First-principles data

According to r2SCAN ΔSCF on r2SCAN+rVV10 geometries, a surface W atom (bonded to 10 W, and to N of the adsorbate; 0.1 Å above the adsorbate-free surface's top heavy atom; one of 2 alike) beside reacted Sn(NMe2)4 (split into C4H12N2Sn (on W) and 2 × C2H6N (on W)) on bare W(110) slab (areal coverage of 0.88 per square nanometer) (remark: its lab check passed, but had no case like this; other products may be lower) has a W 4f7/2 binding energy (referenced to the Fermi level, calibrated to one measured line) of 31.20 eV, a binding energy offset of the tungsten 4f7/2 photoemission peak from the substrate's own peak of -0.19 eV, an initial-state W 4f7/2 chemical shift referenced to the substrate signal of -0.07 eV and a core-hole screening contribution to the W 4f7/2 BE shift relative to the substrate signal of -0.12 eV.